DFT results

Formula & Space group & Case & Functional & Frequency at 50% cumulative lattice thermal conductivity for 100 nm grains [cm-1] & Frequency at 90% cumulative lattice thermal conductivity for 100 nm grains [cm-1] \\
\hline
2H-WS2 & P63/mmc & absolute temperature 300 K & r2SCAN+rVV10 & 110 & 155 \\
Cu2ZrTe2S & C2/m & absolute temperature 300 K & r2SCAN meta-GGA & 41 & 81 \\